HSE06 ΔSCF on r²SCAN geometries run on monoclinic ZrO2 in P21/c, Nb on Zr's site next to Y on Zr's site, charge 0, atom: Y with 7 O at 2.16 to 2.33 Å, part of the defect (remark: such values missed their lab check, which had only other elements) finished: Y 3d core-level binding energy shift relative to substitutional Y on the Zr site in charge state -1 = 0.29 eV